Simulation summary

Q: What does r²SCAN+rVV10 give for schafarzikite-type MgSb$_{2}$O$_{4}$?
A: The formation enthalpy is -1.95 eV/atom.